Within r²SCAN, Ba₂MoO₅ (P1) is found to have an electron effective mass m* of 6.90 mₑ. C₈H₈N₂S (P1̄) was studied in r2SCAN+rVV10, where its electron effective mass m* equals 2.70 mₑ. K₂AgCaCl₅ (Cmc2₁) was studied in r2SCAN+rVV10, where its electron effective mass m* equals 0.49 mₑ. Within r²SCAN, Cs4Rb2Zn2O5 (Cm) is found to have an electron effective mass m* of 0.42 mₑ. K₂Cr₂AsSe₆ (C2/m) was studied in r2SCAN+rVV10, where its electron effective mass m* equals 2.80 mₑ. AcZnGeH (P3m1) was studied in r²SCAN, where its electron effective mass m* equals 0.18 mₑ. Within r2SCAN+rVV10, NaLaCdBr₆ (P3̄1c) is found to have an electron effective mass m* of 0.89 mₑ. Within r²SCAN, MgB₄ (Pnma) is found to have an electron effective mass m* of 0.48 mₑ. Within r²SCAN, BaPuO2N (P4/mmm) is found to have an electron effective mass m* of 11.00 mₑ. C₁₀H₁₀Cl₂CoN₂O₂ (C2/c) was studied in r2SCAN+rVV10, where its electron effective mass m* equals 10.00 mₑ. Nd₂(HPO₃)₃·H₂O (P2₁/c) was studied in r²SCAN, where its electron effective mass m* equals 8.50 mₑ. NbSb3O8 (Pc) was studied in r²SCAN, where its electron effective mass m* equals 0.68 mₑ. MnZrF₆ (C2/m) was studied in r2SCAN+U+rVV10, where its electron effective mass m* equals 4.40 mₑ. Within r2SCAN+rVV10, K₃Na₂AuP₂ (P6₃/mmc) is found to have an electron effective mass m* of 0.31 mₑ. Within r²SCAN, Sr₃Al₃N₅ (P1̄) is found to have an electron effective mass m* of 0.35 mₑ. Ag₃CuSe₂ (Ibam) was studied in r²SCAN, where its electron effective mass m* equals 0.23 mₑ.